{"compound": "monoclinic ZrO2", "space_group": "P21/c", "system": "C on O's site next to C on O's site, charge +1, spin 1/2, on the O site with 3 Zr at a mean 2.09 Å and the O site with 3 Zr at a mean 2.09 Å, about C1 symmetry, nucleus: C with 1 C at 1.29 Å and 3 Zr at 2.24 to 2.69 Å, part of the defect, 1.29 Å from the atom with the most spin", "method": "HSE06 hybrid DFT", "smallest-magnitude principal component of the carbon-13 HFC tensor [MHz]": -14.2, "intermediate-magnitude principal value of the ¹³C hyperfine tensor [MHz]": -16.6, "largest-magnitude principal component of the carbon-13 HFC tensor [MHz]": 49.8, "core contribution to A_iso(¹³C) [MHz]": -22.3}
{"compound": "Sc-doped, O-deficient tetragonal Hf0.25Zr0.75O2 (P42/nmc) with Sc on 6.25% of cation sites and compensating vacancies on 1.56% of O sites", "system": "cell and ions relaxed to zero stress, single Zr23Hf7Sc2O63 SQS cell", "method": "DFT-LDA", "remark": "the same calculation in r2SCAN+rVV10 missed its lab check", "energy relative to the polar o-phase (Pca2_1) [meV per formula unit]": 1.8}
{"compound": "HCHO adsorbed on Ru(0001) precovered with 5.9 Cl per nm²", "system": "1.02 nm² cell", "method": "rev-vdW-DF2", "remark": "this method missed its lab check on clean surfaces", "E_ads (negative if bound) [eV]": -0.86, "change in adsorption energy relative to the clean surface (positive = weaker binding) [eV]": 0.53}
{"compound": "non-crystalline In–Ga–Zn oxide with [In]:[Ga]:[Zn] = 5:1:6", "system": "O atom (neighbours Zn at 2.03 Å (which has 5 O), In at 2.15 Å (5 O), In at 2.16 Å (6 O), In at 2.21 Å (5 O)), pristine structure from quench run 5", "method": "r2SCAN meta-GGA", "remark": "not checked against measurements; a learned potential made the glass", "ΔE_B(O 1s, initial state) with respect to the pristine-film O average [eV]": 0.19}
{"compound": "hydroxylated α-cristobalite SiO2(101) (single silanols, 4.9 OH/nm²)", "system": "band of the Si-O stretch of O bonded to Hf and Si (mixed with the Hf-O stretch of O bonded to Hf and Si; one mode per cell) at the reacting site before the step Hf-O-H* + TiCl4 → Hf-O-TiCl3* + HCl (earlier: HfCl4 binds at O-H and loses Cl as HCl, then H2O replaces the grafted group's Cl with OH, releasing HCl (three times)), cell area 1.6 nm²", "method": "r2SCAN+rVV10", "d_avg of the bonds involved in the stretching mode [Å]": 1.608, "axial component of the bond's Cartesian interatomic force constant [eV/Å²]": 26.6, "contribution of the assigned motion to the band [%]": 48}
{"compound": "zinc-blende GeSi", "system": "substitutional Au impurity at the Ge site, ordered host, defect in charge state +1, excluding free-carrier scattering", "method": "HSE06 (partly with r2SCAN force constants) + T-matrix and Boltzmann transport", "remark": "the same calculation in r2SCAN missed its lab check on dopants that give free carriers; rough, as its electronic state depends on the k-points; the real, disordered material conducts heat much less well; rough, as an atom is too loosely held to be harmonic; the force constants are rough", "lattice thermal conductivity at 300 K for a defect concentration of 1 × 10¹⁷ cm⁻³ [W/m-K]": 126, "lattice thermal conductivity κ_L (300 K, 1e18 defects/cm³) [W/m-K]": 105, "κ_L at 300 K with 1 × 10¹⁹ defects/cm³ [W/m-K]": 58.8, "κ_L at 300 K with 1 × 10²⁰ defects/cm³ [W/m-K]": 16.9}
{"compound": "gas-phase dissociation MnCp(C2Me2)(CO)⁺ → Mn(C2Me2)(CO) + Cp⁺", "system": "C2Me2: 2-butyne", "method": "ωB97M-V//ωB97X-D3(BJ)", "remark": "not checked against measurements; a ground state's spin is unsure; spin-contaminated", "0 K dissociation energy [eV]": 5.43}
{"compound": "O vacancy in amorphous In–Ga–Zn–O with a cation ratio In:Ga:Zn of 2:1:2", "system": "161-atom cell, configuration 6", "method": "HISS", "remark": "a learned potential made the glass; not checked against measurements", "E_C − ε(+2/0) with each charge state at its lowest-energy site [eV]": -0.16}